{"formula": "B3N2P", "sg": "C222", "xc": "PET-MAD-S 1.6 (machine-learned potential)", "E_f [eV per atom]": -0.52}
{"formula": "Zr2Cu4Se3S3", "sg": "Cm", "case": "biaxially strained by -4.5% in the (001) plane", "xc": "DFT-PBEsol", "average volume per atom [A^3/atom]": 18.3}